Calculated properties

rhombohedral LiVO3 (space group No. 148); r²SCAN+rVV10; crystal density: 3.69 g/cm^3; energy above the convex hull of competing phases: -11 meV/atom; cohesive energy of the solid: 5.58 eV per atom [experiment: LiVO3 (C2/c): density 3.005 g/cm³ (single crystal, Archimedes)]
BiIn4Te3 (space group Pm-3m); r²SCAN+rVV10; crystal density: 7.35 g/cm^3; energy above the convex hull of competing phases: 29 meV/atom; cohesive energy of the solid: 2.89 eV per atom; electronic density of states at the Fermi level N(EF): 0.36 per eV per atom